Calculated properties

When In2Al5PAs6 (Cm) (+3.6% shear strain between [100] and [010]) is calculated with r2SCAN, the electron band mass is 0.35 m_0. We ran PBE on B2NP (R3m) and found that its electron band mass is 0.41 m_0. When NaLaTi2O6 (P4/mmm) (sheared by +2.25% between the [110] and [001] axes) is calculated with PBEsol (remark: doubtful), the electron band mass is 0.60 m_0. We ran PBEsol on cation-ordered wurtzite Zn3WN4 (-2.4% isotropic strain within the (100) plane) (remark: doubtful) and found that its electron band mass is 1.43 m_0. We ran WC on BaCd2PAs (P4mm) and found that its electron band mass is 0.21 m_0. We ran PBEsol+D3(BJ) on SbI3 (R-3) (with the lattice vectors of AsI3) and found that its electron band mass is 0.46 m_0. We ran PBEsol on anhydrite II (CaSO4) ([100] axis strained uniaxially by -1.6%) and found that its electron band mass is 0.52 m_0. We ran PBE on Hf3TiO8 (I-42m) and found that its electron band mass is 2.94 m_0. We ran LDA on SnGe3SSe3 (Pm) (4 GPa) (remark: doubtful: the gap is so narrow that the bands may be inverted) and found that its electron band mass is 0.16 m_0. When Mg2Zn5O7 (Cm) (-2.4% biaxial strain in the (001) plane) is calculated with PBEsol, the electron band mass is 0.21 m_0. When WMoSe2Te2 (P3m1) (-0.5% isotropic strain within the (0001) plane) is calculated with r2SCAN+rVV10, the electron band mass is 0.45 m_0. When a 2D form of SnS is calculated with MS2, the electron band mass is 0.21 m_0. When As2Se3 (C2/m) ([001] axis strained uniaxially by -1%) is calculated with PBE+D3(BJ), the electron band mass is 0.21 m_0. In the lab, unstrained As2Se3 (phase not stated) shows an electron mass of 0.36 m_e. We ran PBE on Mg2InGaAl2O8 (Pm) and found that its electron band mass is 0.30 m_0. When LiBiTeO6 (Imma) is calculated with r2SCAN, the electron band mass is 0.37 m_0. When HgZn3S2Se2 (Cm) is calculated with vdW-DF, the electron band mass is 0.10 m_0.